DFT results

According to r2SCAN, Sr3P6O6N8 (space group P-3) has a rms displacement along one axis at 298 K (Sr) of 0.099 Å, a rms displacement along one axis at 298 K (P) of 0.062 Å, a rms displacement along one axis at 298 K (O) of 0.086 Å and a rms displacement along one axis at 298 K (N) of 0.078 Å.

According to r2SCAN, Ti(TeO3)2 (space group P21/c) (at 300 K) has a cubic forces at classical thermal displacements percent of harmonic of 16, a four phonon percent of heat carrying phonons scattering of 22 and a tunnelling percent of conductivity of 28.